Computed values

With DFT-r2SCAN, we obtain for an O atom (bonded to 1 In, 1 Ga and 1 Zn; 2.97 Å from the defect) at an O vacancy holding one H (charge -1; as H on metal; the missing O was bonded to 3 In and 1 Zn; nearest metals In at 2.1 Å, Zn at 2.3 Å, In at 2.5 Å, In at 2.8 Å and Ga at 3.0 Å) in amorphous InGaZnO4 (remark: such values missed their lab check; a learned potential made the glass; it may ionize in a larger cell; metals trap two of the electrons, and in HSE06 such forms are almost never as stable as charge +1; includes a lasting rearrangement of the glass) a C_Q (e²qQ/h) of ¹⁷O of 4.10 MHz and an asymmetry parameter η of the electric field gradient tensor of 0.74.

With r2SCAN on r2SCAN+rVV10 geometries, we obtain for a Mo atom (in Cl3MoO; bonded to O and 3 Cl, and to O of the surface) of the adsorbed product of the step O-H* + MoOCl4 → O-MoOCl3* + HCl on α-cristobalite SiO<sub>2</sub>(101) surface with 4.9 single silanol groups per nm² (surface concentration Γ = 0.61 nm⁻²) (remark: the product may have lower forms; less sure, as electrons probably drifted into a level that the hole pulls down) a Q<sub>Bader</sub> of Mo (final state, incl. core-hole charge) of 2.16 e and a core-hole-induced increase in the adsorbate's Bader electron count (overestimates CT) of 0.41.